Cs3KNiO4 (Cm, monoclinic)
functional: DFT-LDA
remark: doubtful: it includes the strain energy of another functional's geometry
ΔE_mix vs. C2/m Cs4NiO4 and C2/m K4NiO4: 10.94 meV atom⁻¹